Computed values

LAK + Landauer transport gives substitutional Cu on the Al site at the Σ5(210)[001] symmetric tilt grain boundary of CsCl-type RuAl (2.51 solute atoms/nm²) (remark: the same calculation in r2SCAN missed its lab check on pure metals' clean boundaries; may not be converged) an increase in resistance-area product over the clean boundary of -0.070 fΩ m², a Sharvin-corrected specific resistance of 1.87 fΩ m², a mean electron reflectance of 71.4 % and a ballistic Landauer conductance per unit area of 0.3809 ×10¹⁵ S/m².
DD-r²SCAN predicts that the Cl_{i}–C_{Si} complex in silicon (spin state with total moment 0 μB for defect charge +1 and 1 μB for defect charge 0) has a configuration coordinate displacement ΔQ for the +1/0 transition of 1.61 amu^½ Å and a largest shift in atomic position between the relaxed +1 and 0 charge states of 0.22 Å.
LC-ωPBE-D3(BJ)/SMD//B3LYP-D4 predicts that the transformation of S(O)2(OH)(OOH) plus SiH3(GeH3) into H2SO4 plus SiH2(OH)(GeH3) under aqueous conditions (pure water as a continuum only, non-dissociated solutes at 1 mol/L) (remark: checked against only a few measurements) has a ΔG of reaction (25 °C) of -433.4 kJ mol⁻¹.
PW6B95-D3(BJ)//ωB97X-D3(BJ) predicts that the vapor-phase conversion of Pt(CH3)2(CO) into PtH(CH3)2(OH)(CO) via H2O oxidative addition (remark: the same calculation in ωB97M-V missed its lab check on activation energies) has an enthalpic barrier at 298 K from infinitely separated reactants along the singlet reaction path of 113.0 kJ mol⁻¹.
PBE0-D3(BJ)/SMD//B3LYP-D4 predicts that Zr-O bond breaking by OH⁻(aq) in ZrO2 modeled as a Zr(OH)3-OZr(OH)3 cluster (reactants plus 4 explicit H2O, etchant conc. 1 M, hydrolysis route) (remark: this method missed its lab check; the metal has fewer neighbors than in many solids, so may react far more easily than its film; the metal may hold too few waters; ωB97M-V's barriers on metals are below measured ones; forms with a further bridge, which can be much lower, were left out) has a Gibbs free energy barrier at 25 °C (largest rise from the reactants or any preceding minimum) of 36.8 kJ mol⁻¹ and a log10 of the per-bond transition state theory rate in s⁻¹ at 25 °C in 1 M etchant of 6.3.
HSE06 hybrid DFT predicts that the Si_{O} defect in ordered Hf0.5Zr0.5O2 (P-1) (ordered alloy, Wyckoff position 2i with 1 Hf, 2 Zr and 1 O neighbors at an average distance of 2.20 Å) (remark: this charge state isn't settled) has a distance of the Si atom from the lattice site, charge +6 of 1.58 Å.
HSE06 hybrid DFT gives the Zr_{Al}–Mg_{Al} complex in α-alumina (R-3c) (ground-state configuration in each charge state) (remark: the supercell may bias an open shell's anisotropy; not checked against measurements) a ΔE_f (q = +1, E_F = E_VBM) at a hydrostatic volume change ΔV/V_0 = -1.5% of 375 meV, a ΔE_f (q = +1, E_F = E_VBM) at a hydrostatic volume change ΔV/V_0 = +1.5% of -368 meV, a change in defect formation energy at -2% biaxial strain in the (001) plane for charge state +1, with the Fermi level at the VBM of 942 meV, a change in defect formation energy at +2% biaxial strain in the (001) plane for charge state +1, with the Fermi level at the VBM of -719 meV, a formation energy at -1% strain under [100] uniaxial stress relative to the unstrained crystal, charge state +1, energetically most favourable orientation, Fermi level at the valence band maximum of 155 meV and a formation energy at +1% strain under [100] uniaxial stress relative to the unstrained crystal, charge state +1, energetically most favourable orientation, Fermi level at the valence band maximum of -145 meV.
DD-PBE0 on HSE06 geometries predicts that Li on Al's site next to S on N's site in wurtzite AlN (P63mc) (charge +1, spin 1, about Cs symmetry) has a net unpaired spin on all aluminum atoms combined of 0.03 electrons, a net unpaired spin on all lithium atoms combined of 0.06 electrons, a net unpaired spin on all nitrogen atoms combined of 1.79 electrons and a net unpaired spin on all sulfur atoms combined of 0.12 electrons.